Simulation summary

[r²SCAN+rVV10] BaCd3Te4 [#152]: atomic volume = 37.3 Å³/atom
[DFT-r2SCAN] CoNiBe2 [#123]: formation energy per atom = -0.35 eV per atom